Simulation summary

Li7N2Ni (space group R-3m) | DFT (r2SCAN) | density: 1.59 g/cm³ | energy above competing phases: 38 meV/atom | cohesive energy: 2.85 eV/atom | states at Fermi level: 0.16 per eV per atom
Fe3Li3Mn2O8 (space group R-3m) | r²SCAN+U | density: 4.63 g/cm³ | energy above competing phases: 38 meV/atom | states at Fermi level: 0.16 per eV per atom
KBa2IO6 (space group Fm-3m) | DFT (r2SCAN) | density: 5.54 g/cm³ | energy above competing phases: 17 meV/atom | cohesive energy: 4.24 eV/atom
F6FeHe2Zr (space group I4/mmm) | r²SCAN+U | density: 3.28 g/cm³ | energy above competing phases: 19 meV/atom
C2CrLiO6 (space group R-3) | DFT (r2SCAN) | density: 3.30 g/cm³ | energy above competing phases: -48 meV/atom | cohesive energy: 5.61 eV/atom
alpha-vanadyl sulfate | DFT (r2SCAN) | density: 3.50 g/cm³ | energy above competing phases: 18 meV/atom | cohesive energy: 5.03 eV/atom [observed: density = 3.36 g/cm³ (α, powder, X-ray density)]
Bi2Ge2PoTe4 (space group R3m) | r²SCAN+D4 | density: 7.39 g/cm³
CoFe3Sc2 (space group R-3m) | DFT (r2SCAN) | density: 6.05 g/cm³ | energy above competing phases: -31 meV/atom | cohesive energy: 4.71 eV/atom | states at Fermi level: 0.32 per eV per atom
ClIN2Ti2 (space group Pmmn) | DFT (r2SCAN) | density: 4.06 g/cm³ | energy above competing phases: 16 meV/atom | states at Fermi level: 0.096 per eV per atom
Ag3F8 (space group P21/c) | DFT (r2SCAN) | density: 5.29 g/cm³ | energy above competing phases: -5 meV/atom | cohesive energy: 2.65 eV/atom
perovskite PbRuO3 (space group Pnma) | DFT (r2SCAN) | density: 9.56 g/cm³ | energy above competing phases: 101 meV/atom | cohesive energy: 4.66 eV/atom | states at Fermi level: 0.27 per eV per atom
Ba2CuO7Si2 (space group P-421m) | DFT (r2SCAN) | density: 4.59 g/cm³ | energy above competing phases: 23 meV/atom | cohesive energy: 5.90 eV/atom